When the reaction SiH3(NiPr2) → SiH3* + NiPr2* (dissociative adsorption) on clean tantalum (110) surface (1.23 nm² surface cell) is calculated with r2SCAN+rVV10, the transition-state interatomic distance of the Si–N bond broken in the reaction is 2.41 angstrom and the lower bound on the imaginary frequency of the transition state is 120 1/cm.